With hybrid DFT (HSE06), we obtain for a Hᵢ center in As₃Ge₂Si (space group C2/m) a (+1/−1) CTL above the VBM of 0.67 eV and a (+1/−1) CTL below the CBM of 0.43 eV.

Calculations on the junction between GaAs and AlSb₀.₅₆₂₅P₀.₄₃₇₅ (substrate: GaAs(001)) with HSE06 + SOC (remark: the electron barrier from the first layer into the second and hole barrier from the first layer into the second missed their lab checks) yield an E_c(AlSb0.5625P0.4375) - E_c(GaAs) of -0.077 eV and an E_v(GaAs) - E_v(AlSb0.5625P0.4375) of -0.151 eV.

With DFT (r2SCAN), we obtain for Mg4HfPt5 (space group P4/mmm) an energy above hull (E_hull) of 48 meV/atom.

Calculations on the lanthanum gold antimonide LaAuSb₂ (space group P4/nmm) with rev-vdW-DF2 yield a v_L of 3.42 km s⁻¹, a speed of sound (shear) of 1.77 km s⁻¹ and a characteristic Debye temperature Θ of 198 K.

With DFT (r2SCAN), we obtain for the 197Au Mössbauer spectrum of Ba2Au3Ga6 (space group P-62m) an electric quadrupole splitting at the gold nucleus of -0.41 mm/s, a V_zz(Au) of -3.62 ×10²¹ V/m² and a (V_xx − V_yy)/V_zz at the Au site of 0.62.

With GW (G₀W₀@r²SCAN), we obtain for AgCu2PS4 (space group I-42m) a computed direct band gap of 2.45 eV, a computed SOC-corrected band gap of 2.43 eV and a computed smallest direct gap including spin–orbit coupling (SOC) of 2.43 eV.

Calculations on CoKO₈Se₂ (space group P-3) with r²SCAN+U yield an energy above hull (E_hull) of 19 meV/atom and a crystallographic density D_x of 3.82 g/cc.

Calculations on Ba₂H₆MnO₆ (space group P2₁/c) with r²SCAN + SOC yield a MAE density of 0.015 MJ/m³ and a magnetic anisotropy ΔE of 0.016 meV per magnetic atom.